At the DSH level, Ru substituting for Fe in LiFeSn2O6 (space group C2/c) (1 in 4) (remark: not the ground state) shows a calculated energy gap between occupied and unoccupied states of 2.723 eV, a net magnetic moment of the simulation cell (spin only) of 16 μB and a maximum local spin moment of 4.381 μB.